DFT results

harmonic transition-state theory on optB88-vdW//rev-vdW-DF2 run on the reaction Cu(hfac)2* → Cu(hfac)* + hfac* on Al/Cu-terminated θ-CuAl2(101), hfac: hexafluoroacetylacetonate (remark: the same calculation in rev-vdW-DF2 missed its lab check on barriers; the program warned about an electronic state; it probably has a faster way to split; no saddle was found on the path; further bonds break past the saddle) finished: log10 of the reaction probability per collision from the gas (300 °C) = 0.0
HISS run on alpha-Al₂O₃ in R3̄c, no. 167, (Hᵢ + Si_{Al}) complex, net spin 0 μB at charge +2 and 1 μB at charge +1 (remark: it has rearranged away from the named sites; one charge is never the lowest (negative U); the pair isn't bound at some charges; one vibration describes it poorly; such values missed their lab check) finished: Huang Rhys factor (charge +2, from the geometry of charge +1) = 28, effective phonon energy (charge +2, along the +2/+1 configuration coordinate) = 179 meV, effective phonon energy (charge +1, along the +2/+1 configuration coordinate) = 76 meV